Nb3WCo8Al4 intermetallic in Pm-3m; MACE-MPA-0 (machine-learned potential); minimum optical phonon frequency ω_min at the Γ point (imaginary modes negative): 42.93 cm^-1
Ni2AgAl4 intermetallic in R-3m; DFT-PBEsol; minimum optical phonon frequency ω_min at the Γ point (imaginary modes negative): 98.31 cm^-1
Mg4La2NdPd4 intermetallic in Immm; MACE-MPA-0 (machine-learned potential); minimum optical phonon frequency ω_min at the Γ point (imaginary modes negative): 51.56 cm^-1
CO2-III; HSE06+D3; minimum optical phonon frequency ω_min at the Γ point (imaginary modes negative): 59.15 cm^-1
AgGa2S3I in Cm; DFT-PBEsol; minimum optical phonon frequency ω_min at the Γ point (imaginary modes negative): 25.49 cm^-1
Hf2Pd3Ag intermetallic in P4mm; DFT-PBEsol; minimum optical phonon frequency ω_min at the Γ point (imaginary modes negative): 79.21 cm^-1
Pb5HgSe3Te3 in P3m1; GFN1-xTB (tight binding); minimum optical phonon frequency ω_min at the Γ point (imaginary modes negative): 36.44 cm^-1
lithium barium copper oxide LiBa2CuO4 in P4/mmm; MACE-MPA-0 (machine-learned potential); minimum optical phonon frequency ω_min at the Γ point (imaginary modes negative): 43.19 cm^-1
FeTi2Te4 in C2/m; PET-OMat-S (machine-learned potential); minimum optical phonon frequency ω_min at the Γ point (imaginary modes negative): 58.26 cm^-1
barium calcium tin oxide BaCaSn2O6 in P4/mmm; SevenNet-0 (machine-learned potential); minimum optical phonon frequency ω_min at the Γ point (imaginary modes negative): -140.9 cm^-1
C9H11NO3 in P1, pressure: 1 GPa; rVV10; minimum optical phonon frequency ω_min at the Γ point (imaginary modes negative): 83.63 cm^-1
Co3Pd2Si5 in P4/mmm; PET-OMat-S (machine-learned potential); minimum optical phonon frequency ω_min at the Γ point (imaginary modes negative): 34.18 cm^-1